Formula  Space group  System  Theory  Remark  Result
wurtzite AlN  P63mc  Y on Al's site next to interstitial N, charge +1, spin 1, about C1 symmetry, nucleus: N with 1 N at 1.25 Å, 2 Al at 1.81 to 2.30 Å and 1 Y at 2.31 Å, part of the defect and with the most spin  PBEsol on HSE06 geometries  -  isotropic part of the nitrogen-14 hyperfine tensor 8.81 MHz; ¹⁴N dipolar HFCC A_dip (A∥ = A_iso + 2A_dip) -11.5 MHz; ¹⁴N quadrupole coupling constant e²qQ/h -0.56 MHz; Voronoi atomic spin population ρ 0.858 electrons
β-Si3N4  P63/m  Hg on Si's site, charge -3, spin 1/2, about Cs symmetry, nucleus: N with 3 Si at 1.72 to 1.77 Å, 3.09 Å from the atom with the most spin, mean of 2 alike  HSE06  this charge is never the stable one  isotropic part of the nitrogen-14 hyperfine tensor 2.68 MHz; ¹⁴N dipolar HFCC A_dip (A∥ = A_iso + 2A_dip) 0.88 MHz; ¹⁴N quadrupole coupling constant e²qQ/h -2.32 MHz; η_Q 0.18; Voronoi atomic spin population ρ 0.022 electrons; local s-channel spin population (PAW-sphere projection) 0.001 electrons